## hexagonal Cs2I3O8(IO3) [P6_3]
DFT (r2SCAN) results
mass per unit volume: 4.91 g cm⁻³

## hexagonal TiAuIn [P6_3/mmc]
DFT (r2SCAN) results
mass per unit volume: 10.6 g cm⁻³

## monoclinic silicon monotelluride [Cm]
r2SCAN+rVV10 results
remark: elastically unstable
mass per unit volume: 4.21 g cm⁻³

## rhombohedral Mg4NiPd3 [R-3m]
DFT (r2SCAN) results
remark: elastically unstable
mass per unit volume: 6.48 g cm⁻³